Simulation summary

Q: What does DFT-r2SCAN give for CoNi₂CuPt (C2)?
A: The volume is 11.9 Å³ per atom.

Task: estimate the DFT-PBEsol result for the (100) surface of LaCu2InGe (P4/nmm) (8.5 Å film).
Answer: work function 3.98 eV

Q: What does DFT-HSE06 give for Zn on the Pd site (Zn_{Pd}) in Pd₂B (Pnnm) (1 in every 16 substituted)?
A: The density of states within about 0.4 eV of the Fermi level is 0.193 states/eV per atom.

Task: estimate the EV93 result for the neutral Cu vacancy (V_{Cu}) in MnCu₄ZnAl₂ (P4/mmm) (32-atom host supercell).
Answer: density of states within about 0.4 eV of the Fermi level 0.371 states/eV per atom, spin polarisation near the Fermi level -19.12 %, net spin moment of the cell 13.31 μB and largest spin moment on one atom 3.348 μB

Task: estimate the DFT-r2SCAN result for GdPd2GaSi2 (Cmmm).
Answer: formation energy -0.68 eV per atom

Q: What does MACE-MPA-0 (machine-learned potential) give for Sc2Co3Al (P63/mmc)?
A: The formation energy is -0.45 eV per atom.

Q: What does MACE-MPA-0 (machine-learned potential) give for Nb₁₂Al₅SiC₆ (P6̄2m)?
A: The transverse speed of sound in a polycrystal is 3.755 km/s and the elastic Debye temperature is 508.9 K.

Task: estimate the DFT-HSE06 result for BaPb₄Te₄S (Immm).
Answer: volume 34.4 Å³ per atom

Q: What does MS-B86bl give for RbLi₂F₃ (I4/mmm)?
A: The hole mass (harmonic mean over directions) is 2.331 m_e.

Task: estimate the DFT-HSE06 result for Se substituting for F in Cs3SO4F (P-43m) (1 in 4).
Answer: calculated widest gap near the Fermi level 4.320 eV, calculated gap between filled and empty levels 0.000 eV and net spin moment of the cell 1 μB

Q: What does TM give for the neutral N vacancy (V_{N}) (site 1 of 5) in Ta₃W₅C₃N₅ (Pm) (pure-element reservoirs, 32-atom supercell) (remark: doubtful: it includes the strain energy of another functional's geometry)?
A: The formation energy is 1.41 eV.

Task: estimate the DFT-r2SCAN result for the (001) surface of IrRh8 (I4/mmm) (7.6 Å film).
Answer: mean distance to the nearest neighbour 2.623 Å, distance between the film's outermost nuclei 5.589 Å and shortest distance between two atoms 2.613 Å

Task: estimate the DFT-PBEsol result for I on the Cl site (I_{Cl}) (site 5 of 6) in FrBrCl₃ (P1) (1 in every 18 substituted).
Answer: substitution energy 0.28 eV

Q: What does PET-MAD-S 1.6 (machine-learned potential) give for VMo (Pm-3m)?
A: The bulk modulus is 170 GPa.

Q: What does HSE12s+SOC give for Ca₂HgBr₆ (C2/m)?
A: The mean electron effective mass is 0.43 electron masses.

Task: estimate the DFT-PBEsol result for Cu on the Mg site (Cu_{Mg}) (site 2 of 2) in Mg₃Sc₉O₂ (P3̄m1) (1 in every 6 substituted).
Answer: substitution energy 0.01 eV